DFT results

amorphous InGaZnO₄ (quenching rate = 3 K/ps) with one O atom replaced by F, O site, original bond lengths Zn–O 2.02 Å, In–O 2.07 Å, Zn–O 2.10 Å, In–O 2.12 Å / HISS (remark: a learned potential made the glass; not checked against measurements; one site in one model) / reaction energy for filling the oxygen vacancy with ½F₂ (charge state 0 → +1, Fermi level at the CBM, negative if favorable) -4.09 eV / reaction energy for filling the oxygen vacancy with ½F₂ (charge state +2 → +1, Fermi level at the CBM, negative if favorable) -5.19 eV